DFT results

At the MACE-MPA-0 (machine-learned potential) level, the rubidium barium antimonide RbBaSb in No. 194 shows a lowest optical phonon at the zone centre (negative if imaginary) of 45.44 cm⁻¹.